| Crystal | Symmetry | Functional | Result |
|---|---|---|---|
| Co$_{3}$Ge | P6$_{3}$/mmc, hexagonal | r2SCAN | resistivity times mean free path along worst axis 12.3 ×10⁻¹⁶ Ω m²; spin polarisation of current 76 % |
| Sr$_{3}$Pt$_{2}$Sn$_{3}$ | C2/m, monoclinic | r2SCAN | resistivity times mean free path along worst axis 36.6 ×10⁻¹⁶ Ω m² |
| LaIr$_{2}$Zn$_{2}$ | P4/mmm, tetragonal | r2SCAN | resistivity times mean free path along worst axis 21.9 ×10⁻¹⁶ Ω m² |
| La$_{2}$In$_{3}$Al$_{2}$ | C2/m, monoclinic | r2SCAN | resistivity times mean free path along worst axis 47.1 ×10⁻¹⁶ Ω m² |